Simulation summary

cubic NaF(100) on top of hexagonal LaBr3(11-20) by r2SCAN+rVV10 with HSE06 band edges → band offset VBM(NaF) − VBM(LaBr3) -0.625 eV, band offset CBM(NaF) − CBM(LaBr3) 3.81 eV
Fm-3m PbS(111) on Fm-3m Rb2PtCl6(111) by r2SCAN+rVV10 with HSE06 band edges → band offset VBM(PbS) − VBM(Rb2PtCl6) 2.44 eV, band offset CBM(PbS) − CBM(Rb2PtCl6) -0.134 eV
cubic ZnSe(110) on top of monoclinic LaTaO4(001), lattice match 2 by r2SCAN+rVV10 with HSE06 band edges → band offset VBM(ZnSe) − VBM(LaTaO4) 2.51 eV, band offset CBM(ZnSe) − CBM(LaTaO4) -0.144 eV
cubic ZnSe(100) on top of monoclinic ZnAs2(100) by r2SCAN+rVV10 with HSE06 band edges → band offset VBM(ZnSe) − VBM(ZnAs2) -0.502 eV, band offset CBM(ZnSe) − CBM(ZnAs2) 0.959 eV
tetragonal SnO(001) on top of PuBr3-type DyCl3(001) by r2SCAN+rVV10 with HSE06 band edges (remark: 4f levels left out) → band offset VBM(SnO) − VBM(DyCl3) 4.36 eV, band offset CBM(SnO) − CBM(DyCl3) -0.178 eV
antifluorite Na2Te(111) on top of trigonal MgBe2N2(0001) by r2SCAN+rVV10 with HSE06 band edges → band offset VBM(Na2Te) − VBM(MgBe2N2) 0.782 eV, band offset CBM(Na2Te) − CBM(MgBe2N2) -1.93 eV
cubic CuCl(110) on top of rhombohedral LaAlO3(11-20) by r2SCAN+rVV10 with HSE06 band edges → band offset VBM(CuCl) − VBM(LaAlO3) 2.13 eV, band offset CBM(CuCl) − CBM(LaAlO3) -0.751 eV
4H-CdBr2(0001) [4H polytype] on top of orthorhombic Sr2PdO3(001) by r2SCAN+rVV10 with HSE06 band edges → band offset VBM(CdBr2) − VBM(Sr2PdO3) -2.90 eV, band offset CBM(CdBr2) − CBM(Sr2PdO3) -1.04 eV